Computed values

r²SCAN+rVV10 run on InAsSe [Pnma], at 600 K finished: cubic forces at classical thermal displacements percent of harmonic = 25, four phonon percent of heat carrying phonons scattering = 18, tunnelling percent of conductivity = 4
r²SCAN run on CaMg2AsP [P3m1], at T = 600 K finished: cubic forces at classical thermal displacements percent of harmonic = 25, four phonon percent of heat carrying phonons scattering = 10, tunnelling percent of conductivity = 5
r²SCAN run on CaGa2O4 [Fd-3m], at T = 300 K finished: cubic forces at classical thermal displacements percent of harmonic = 15, four phonon percent of heat carrying phonons scattering = 4, tunnelling percent of conductivity = 14
r²SCAN run on perovskite KCuF3 [I4/mcm], at 300 K finished: cubic forces at classical thermal displacements percent of harmonic = 24, four phonon percent of heat carrying phonons scattering = 25, tunnelling percent of conductivity = 19